Simulation summary

compound  system  method  remark  ⁶⁷Zn NMR quadrupolar coupling parameter C_Q [MHz]  ηQ
amorphous InGaZnO4 generated with a cooling rate of 270 K/ps  Zn atom (bonded to 4 O at 1.87 to 2.12 Å), no defects, quench #5  r2SCAN  such values missed their lab check; a learned potential made the glass  30.7  0.73